According to r2SCAN meta-GGA, CsH2PO4 [P2_1/c] has an effective mass of electrons at an angle of 22° to the normal of the (100) plane of 0.46 m₀, an effective mass of electrons along the crystallographic b axis of 0.49 m₀ and an electron effective mass me* at 6° to [10−1] of 0.50 m₀.